First-principles data

ordered Mg₀.₅Cd₀.₅SnAs₂ (space group I-4), (100) facet | r²SCAN+rVV10 | specific surface energy 0.78 J/m^2
C₉Cs₂ (space group P6/mmm), (0001) facet | r²SCAN+rVV10 | specific surface energy 0.23 J/m^2
CaNSr (space group P3m1), (01-13) facet | r²SCAN+rVV10 | specific surface energy 0.66 J/m^2
Pt₂Sc₂SnTe (space group P-4m2), (112) facet | r²SCAN+rVV10 | specific surface energy 1.51 J/m^2
RhPt2 (space group Immm), (013) surface | r²SCAN+rVV10 | specific surface energy 2.22 J/m^2
Mg₁₅Se₁₁Te₄ (space group P2₁), (104) facet | DFT (r2SCAN) | specific surface energy 0.45 J/m^2
PbCu8Si3Se12 (space group P1), (021) surface | DFT (r2SCAN) | specific surface energy 0.30 J/m^2
Ga₃IrNi₂ (space group Cmmm), (041) facet, spin-unpolarized | DFT (r2SCAN) | specific surface energy 1.63 J/m^2